{"compound": "the gas-phase dissociative ionization e⁻ + RuO(OH) → Ru(OH)⁺ + O + 2 e⁻", "method": "r²SCAN-D4//ωB97X-D3(BJ)", "remark": "not checked against measurements; a ground state's spin is unsure", "thermochemical reaction threshold ΔE(0 K) [eV]": 13.06}
{"compound": "wurtzite GaN alloyed with Y at 50% of the cation sites", "system": "0 GPa, one Ga24Y24N48 quasirandom supercell, lowest of the unconstrained ferroelectric switching paths found, 48 formula units", "method": "DFT-PBEsol", "remark": "not checked against measurements", "polarisation switching barrier [meV per formula unit]": 36.5}
{"compound": "the Σ65 (970)[001] symmetric tilt grain boundary in bcc Ta", "method": "LAK + Landauer transport", "remark": "the same calculation in r2SCAN missed its lab check", "area-normalized resistance [fΩ m²]": 0.551, "average probability of electron reflection [%]": 47.5, "G/A (Landauer) [×10¹⁵ S/m²]": 0.8607}
{"compound": "isolated neutral B–Kr diatomic system", "system": "ΔE = E_pair − ΣE_atom, lowest electronic state identified", "method": "scalar-relativistic ωB97M-V", "remark": "not checked against measurements", "pair potential V(r) at r = 2.6 Å [eV]": 0.168, "pair potential V(r) at r = 2.8 Å [eV]": 0.067, "pair potential V(r) at r = 3 Å [eV]": 0.015}
{"compound": "glassy Si4O5N2", "system": "one CO2 molecule, deepest energy well in a single cell, centered 2.7 Å from the closest atom of the undisturbed matrix, with a closest contact of 2.74 Å between C and O", "method": "rev-vdW-DF2 on r²SCAN+rVV10 geometries", "remark": "not checked against measurements; a learned potential made the glass; for the intact gas, which may also react with the glass", "E(host + dissolved gas) − E(host) − E(free gas) [eV]": -0.27}
{"compound": "amorphous indium gallium zinc oxide with an atomic ratio of In:Ga:Zn = 1:1:2", "system": "O atom (neighbours Ga at 1.80 Å (which has 4 O), Zn at 1.92 Å (4 O), In at 2.08 Å (5 O)), non-defective cell, melt-quench realization 2, spectrum broadened by 1 eV, photon energies calibrated using the experimental ZnO peak", "method": "r²SCAN with half a core hole", "remark": "such values missed their lab check; a learned potential made the glass", "O K-edge onset energy (σ = 0.25 Mb) [eV]": 532.10, "E_centroid (O K-edge XAS, 528–548 eV) [eV]": 538.86, "photon energy at the only peak of the oxygen K-edge X-ray absorption spectrum [eV]": 537.2}
{"compound": "germanium-I", "system": "divacancy, at the measured lattice, charge -3, spin 1/2, about C1 symmetry, nucleus: Ge with 3 Ge at 2.48 to 2.52 Å, 3.29 Å from the atom with the most spin", "method": "r²SCAN on HSE06 geometries", "remark": "probably depends on the cell's size; sensitive to the k-mesh", "N↑ − N↓ in the atom's Voronoi cell [electrons]": 0.098}
{"compound": "the reaction Ni(Me-amd)* → Ni* + Me-amd* on Al/Ni-terminated NiAl(110) precovered with 5.3 Al(CH3) per nm²", "system": "0.94 nm² cell, Me-amd: N,N'-dimethylacetamidinate", "method": "harmonic transition-state theory on optB88-vdW//rev-vdW-DF2", "remark": "the same calculation in rev-vdW-DF2 missed its lab check on clean surfaces' barriers; an adsorbed state may be short-lived; the saddle has no imaginary mode on a rigid slab", "lg(k_fwd/s⁻¹) at 200 °C": 7.7, "lg(k_fwd/s⁻¹) at 300 °C": 8.6, "lg(k_fwd/s⁻¹) at 400 °C": 9.2, "lg(k_rev/s⁻¹) at 300 °C, site-normalised, unit coverages": 4.1}
{"compound": "scission of surface-bound SiClCH3 into surface-bound CH3 and SiCl on Cu(111)", "method": "harmonic transition-state theory on optB88-vdW//rev-vdW-DF2", "remark": "the same calculation in rev-vdW-DF2 missed its lab check on barriers", "lg(k_fwd/s⁻¹) at 200 °C": -1.0, "lg(k_fwd/s⁻¹) at 300 °C": 1.3, "lg(k_fwd/s⁻¹) at 400 °C": 3.0, "lg(k_rev/s⁻¹) at 300 °C, site-normalised, unit coverages": 9.4}
{"compound": "a free-standing (001) film of 6 cation layers cut from polar orthorhombic (Pca21) HfO2", "system": "polar axis c, with 1 × (Cl⁻ added on the positive face and H⁺ added on the negative face) per 26 Å² cell", "method": "r²SCAN+rVV10", "remark": "not checked against measurements; sensitive to the arrangement of H; the k-mesh can miss a band edge", "IP of the P+ surface [eV]": 6.80, "IE of the P⁻ face [eV]": 6.40, "electron affinity of the positive polar surface [eV]": 3.08, "electron affinity of the negative polar surface [eV]": 2.68, "calculated bandgap (counting any surface states) [eV]": 3.72}
{"compound": "adsorbate-free Al(111)", "system": "etch step HCl(g) → Cl (on 1 Al) + H (on 3 Al) (HCl breaking its H-Cl bond), 1.10 nm² surface cell", "method": "transition-state theory on r²SCAN+rVV10", "remark": "not checked against measurements", "log10 of the pseudo-first-order rate constant in s⁻¹ per free site, from the gas at 1 Torr and 25 °C": 3.8, "log10 of the pseudo-first-order rate constant in s⁻¹ per free site, from the gas at 1 Torr and 250 °C": 3.7, "log10 of the pseudo-first-order rate constant in s⁻¹ per free site, from the gas at 1 Torr and 600 °C": 3.9, "log10 of the unimolecular rate constant in s⁻¹ at 25 °C, adsorbed state to transition state": 9.6, "log10 of the unimolecular rate constant in s⁻¹ at 250 °C, adsorbed state to transition state": 10.5}
{"compound": "Hf precursor TDMAH adsorbed on a bare (111)-oriented Ir substrate", "system": "molecular adsorption, coverage 0.98 nm⁻²", "method": "r²SCAN+rVV10", "sum of the net atomic Bader charges over the adsorbate [e]": 0.42, "ΔWF on adsorption [eV]": -1.66}
{"compound": "CHCHCHCHCHC adsorbed on Rh(111)", "method": "optB88-vdW//rev-vdW-DF2", "remark": "the same calculation in rev-vdW-DF2 missed its lab check", "formation energy with CH4(g) and H2(g) as reference states [eV]": 5.33}
{"compound": "gaseous TiCl3(NHMe)", "system": "name: trichloro(methylamido)titanium", "method": "ωB97M-V//ωB97X-D3(BJ)", "remark": "not checked against measurements", "vertical ionisation energy (VIE) [eV]": 9.88, "E(neutral) − E(anion) with both at the neutral equilibrium geometry [eV]": 1.77, "adiabatic electron affinity (EA_a) [eV]": 2.36}
{"compound": "a-Ta2O5 with a surface OH coverage of 4.7 per nm²", "system": "reaction C3H9Si* + H2 → C3H10Si + H* at a full inhibitor layer of (dimethylamino)trimethylsilane (bound by SiMe3(NMe2) + H* → SiC3H9* + C2H7N; 3.9 per nm²), 1.27 nm² supercell, gas pressure 10 Pa", "method": "transition-state theory on ωB97M-V//r²SCAN+rVV10", "remark": "r2SCAN+rVV10 missed its lab check on layers' densities and losses; one patch of a glass that a learned potential made; the slab has a lower form; with estimated vibrations", "log10 of the first-order rate constant for reaction of the adsorbed species, in s⁻¹, at 250 °C": -14.2}
{"compound": "vacancy-compensated La-doped ZrO2 (monoclinic, P21/c) with 6.25% La on cation sites and 1.56% vacancies on O sites", "system": "polar-phase (001) in-plane lattice, ε_∥ = +2%, this phase in its lowest-energy epitaxial orientation, single quasirandom Zr30La2O63 supercell", "method": "r²SCAN+rVV10", "beta angle of the monoclinic unit cell [°]": 99.0, "volume per cation [Å3]": 35.89, "mean of the two in-plane normal stresses (positive in tension) [GPa]": -0.1}
{"compound": "4H-SiC (P63mc) with Bi on 6.25% of the C sites (3.0×10²¹ cm⁻³)", "system": "periodic array of neutral dopants, site beside 4 Si (hexagonal), at the undoped r2SCAN lattice, site symmetry 3m, no spin-orbit coupling", "method": "HSE06 on r²SCAN geometries", "remark": "not checked against measurements; another form is close in energy, and other methods may prefer it; the valence band edge is ill-defined", "calculated mean energy of the second-lowest minority-spin Bi p level in the gap (above the valence band edge) [eV]": 2.17, "calculated bottom of the second-lowest minority-spin Bi p level in the gap (above the valence band edge) [eV]": 2.15, "calculated top of the second-lowest minority-spin Bi p level in the gap (above the valence band edge) [eV]": 2.21, "filling of the second-lowest minority-spin Bi p level in the gap [%]": 31, "share on Bi of the second-lowest minority-spin Bi p level in the gap [%]": 42}
{"compound": "MoI2 adsorbed on Mo(110) precovered with 10.7 N per nm²", "system": "1.12 nm² cell", "method": "RPBE//rev-vdW-DF2", "remark": "the same calculation in rev-vdW-DF2 missed its lab check on clean surfaces; the surface itself rearranges; a bond is so stretched that an adsorbate may be little more than its pieces; an adsorbed state may be short-lived; the layer has a lower arrangement that the search missed", "weakening of adsorption relative to the clean surface (positive if weaker) [eV]": 0.45}
{"compound": "aqueous conversion of [ReO2(O2)(OH)(H2O)] (roughly octahedral, singlet, ligand bound by 2 O) to [ReO3(HO2)(H2O)] (trigonal bipyramidal, singlet, ligand bound by 1 O, protonated at O)", "system": "balanced by liquid water; ligand, in any protonation state: peroxide", "method": "PBE0-D3(BJ)/SMD//B3LYP-D4 with no outer waters", "remark": "not checked against measurements", "standard Gibbs energy difference (products − reactants) at 25 °C [kJ/mol]": 4.2}
{"compound": "gas-phase dissociative electron attachment e⁻ + Hf(OiPr) → Hf + OiPr⁻", "method": "CCSD(T)//ωB97X-D3(BJ)", "remark": "not checked against measurements; an atom's spin-orbit lowering may be too small", "thermochemical reaction threshold ΔE(0 K) [eV]": 3.61}
{"compound": "gas-phase dissociative ionization e⁻ + CH3C≡CH → C2H + CH3⁺ + 2 e⁻", "system": "parent molecule: propyne", "method": "ωB97M-V//ωB97X-D3(BJ)", "thermochemical reaction threshold ΔE(0 K) [eV]": 15.32}
{"compound": "amorphous In-Zn oxide (In:Zn = 1:3)", "system": "Zn atom (bonded to 5 O; 2.89 Å from the defect) at interstitial H (charge -1; as a hydroxyl; nearest metals Zn at 2.3 Å, Zn at 2.4 Å, Zn at 2.5 Å, Zn at 2.7 Å and Zn at 2.9 Å)", "method": "LAK on r²SCAN geometries", "remark": "such values missed their lab check; a learned potential made the glass; it may ionize in a larger cell; metals trap two of the electrons, and in HSE06 such forms are almost never as stable as charge +1; includes a lasting rearrangement of the glass", "nuclear quadrupole coupling constant C_Q of ⁶⁷Zn [MHz]": 24.9}
{"compound": "amorphous In-Zn-O with In:Zn = 5:1", "system": "In atom (bonded to 5 O and 1 H; to 5 O without the defect; 2.34 Å from the defect) at an O vacancy holding two H (charge 0; as two H on metals; the missing O was bonded to 3 In; nearest metals In at 2.0 Å, In at 2.1 Å, In at 2.3 Å, In at 2.8 Å and In at 3.3 Å)", "method": "HSE06 on r²SCAN geometries", "remark": "such values missed their lab check, which had only other elements; a learned potential made the glass", "¹¹⁵In quadrupole coupling C_Q (eQV_zz/h) [MHz]": 253}
{"compound": "the reaction Ru(CH2CHCH2)2* + H* → Ru(CH2CHCH2)* + CH3CHCH2* on Ru(0001)", "method": "harmonic transition-state theory on r²SCAN+rVV10//rev-vdW-DF2", "remark": "the same calculation in rev-vdW-DF2 missed its lab check on barriers; the barrier may be far too high, as the path may not begin at the reactant's lowest pose", "base-10 logarithm of the per-site forward rate constant in s⁻¹ at 200 °C and unit coverages": -6.3, "base-10 logarithm of the per-site forward rate constant in s⁻¹ at 300 °C and unit coverages": -2.8, "base-10 logarithm of the per-site forward rate constant in s⁻¹ at 400 °C and unit coverages": -0.3, "lg(k_rev/s⁻¹) at 300 °C, site-normalised, unit coverages": 0.6}
{"compound": "platinum (Pt)", "space_group": "Fm-3m, cubic", "system": "vacancy-trapped nitrogen, vacancies in thermal equilibrium, NH3 and H2 partial pressures of 1 bar each, neglecting compound formation", "method": "RPBE on rescaled r²SCAN geometries", "remark": "not checked against measurements; run without spin, though r2SCAN would give the crystal moments; a site further from the vacancy may bind it more", "log10 of the equilibrium concentration of dissolved N in atoms per host atom at 100 °C": -41.7, "log10 of the equilibrium concentration of dissolved N in atoms per host atom at 400 °C": -22.1, "log10 of the equilibrium concentration of dissolved N in atoms per host atom at 800 °C": -12.8}
{"compound": "amorphous indium gallium zinc oxide with an atomic ratio of In:Ga:Zn = 2:1:1", "system": "O atom (bonded to 2 In and 2 Zn; 2.68 Å from the defect) at an O vacancy holding one H (charge +1; as H on metal; the missing O was bonded to 1 In, 1 Ga and 2 Zn; nearest metals In at 1.9 Å, Zn at 2.0 Å, Zn at 2.1 Å, Ga at 2.2 Å and Ga at 3.6 Å)", "method": "HSE06 on r²SCAN geometries", "remark": "such values missed their lab check; a learned potential made the glass", "¹⁷O quadrupolar coupling constant C_Q [MHz]": -2.44}
{"compound": "one H2O molecule on free-standing monolayer 1H-MoS2 with one S vacancy in the upper face", "method": "RPBE-D3(0) on r²SCAN+rVV10 geometries", "remark": "r2SCAN+rVV10 missed its lab check on the few such cases measured", "adsorption energy (in its physisorption well on the upper side, negative if bound) [eV]": -0.225}
{"compound": "Si3N4(0001) (β phase, NH2: 6.0 nm⁻², NH: 6.0 nm⁻²)", "system": "F atom (bonded to Cl; accepting an H bond from N; one of 3 alike) of intact adsorbed ClF3, surface concentration Γ = 0.67 nm⁻²", "method": "r²SCAN+rVV10", "remark": "at best metastable, as a reacted form is lower", "fluorine–chlorine bond length [Å]": 1.84, "H···A contact length of the accepted hydrogen bond (D = N) [Å]": 2.19, "height relative to the topmost heavy atom of the surface before adsorption [Å]": 1.6}
{"compound": "amorphous indium gallium zinc oxide with an atomic ratio of In:Ga:Zn = 3:1:1", "system": "In atom (with a share of the trapped electrons; neighbours O at 2.18, 2.19, 2.25, 2.26 and 2.63 Å; nearest metal In at 2.81 Å; 2.8 Å from the defect) at interstitial H (charge -1; as a hydroxyl; nearest metals In at 2.5 Å, Zn at 2.7 Å, In at 2.7 Å, In at 2.8 Å and In at 3.1 Å)", "method": "LAK on r²SCAN geometries", "remark": "such values missed their lab check, which had only other elements; a learned potential made the glass; it may ionize in a larger cell; metals trap two of the electrons, and in HSE06 such forms are almost never as stable as charge +1; includes a lasting rearrangement of the glass; the sign means little, as η is near 1", "¹¹⁵In quadrupole coupling C_Q (eQV_zz/h) [MHz]": 133, "asymmetry η_Q of the quadrupole coupling tensor": 0.97}
{"compound": "the aqueous cleavage of the Sn-O bond of Sn(OH)3-OSn(OH)3 (a cluster model of SnO2) by HF", "system": "3 further explicit waters, etchant at 1 mol/L, a path on which the metal first binds the new group", "method": "ωB97M-V/C-PCM//B3LYP-D4", "remark": "this method missed its lab check; includes the metal's uptake of water; the metal may hold too few waters; forms with a further bridge, which can be much lower, were left out", "G_rel of the reactant complex (RC) at 25 °C, with the infinitely separated reactants set to zero [kJ/mol]": -82.5, "free energy of TS1 with respect to the isolated reactants at 25 °C (Sn–F formation with 2 H transfers) [kJ/mol]": -58.9, "ΔG(INT) relative to isolated reactants (bond unbroken, new metal-bound group other than H₂O, T = 25 °C) [kJ/mol]": -121.8, "ΔG_TS2 relative to the free reactants (Sn-O breaking, T = 25 °C) [kJ/mol]": -78.0, "G_rel of the product complex (25 °C, reference: infinitely separated reactants) [kJ/mol]": -88.9}
{"compound": "Si(111) with one H on each top Si atom", "system": "etch step (*Si)SiF3 + HF(g) + NH3(g) → *SiH + NH3(g) + SiF4(g) (HF breaking the last Si-Si back bond, with NH3 as the proton's relay; once the site has reacted with 2 HF), 1.15 nm² surface cell", "method": "RPBE//r²SCAN+rVV10", "remark": "not checked against measurements", "total co-adsorption energy of the two molecules in the initial state, negative for binding [eV]": -0.45, "reaction energy ΔE = E(separated products) − E(separated reactants) [eV]": -1.99, "final-state energy before desorption, relative to the separated reactants [eV]": -1.68, "energy to desorb both gaseous products [eV]": -0.31}
{"compound": "non-crystalline Ga2O3", "system": "O atom (bonded to 2 Ga at 1.80 to 1.81 Å), defect-free, melt-quenched sample 2", "method": "r²SCAN with semicore states", "remark": "such values missed their lab check; a learned potential made the glass", "¹⁷O quadrupolar coupling constant C_Q [MHz]": -6.75}